Simulation summary

We ran r²SCAN on Ce(SH)2Cl (P21/m, monoclinic) and found that its cell volume per atom is 19 Å^3/atom.
When NaYGeCl6 (P-31c, trigonal) is calculated with r2SCAN+rVV10, the principal component of the electric field gradient at the sodium site is 0.063 ×10²¹ V/m², the sodium electric field gradient (EFG) asymmetry parameter is 0.00, the magnitude of the Na quadrupole coupling constant is 0.159 MHz, the highest Na NQR frequency is 0.079 MHz, the principal component of the electric field gradient at the yttrium site is 1.52 ×10²¹ V/m² and the yttrium electric field gradient (EFG) asymmetry parameter is 0.00.
We ran r²SCAN on SrNiSn (C2/m, monoclinic) and found that its strontium 4d density of states at the Fermi energy per eV per strontium atom is 0.40, its nickel 3d density of states at the Fermi energy per eV per nickel atom is 0.64, its tin 5s density of states at the Fermi energy per eV per tin atom is 0.044 and its tin 5p density of states at the Fermi energy per eV per tin atom is 0.53.
When Sr2Pt9Al16 (Immm) is calculated with r²SCAN, the L* (CIELAB colour) is 77, the CIELAB a* (+ red, − green) is 5, the CIE 1976 b* coordinate is 12 and the chroma (C*_ab) is 13.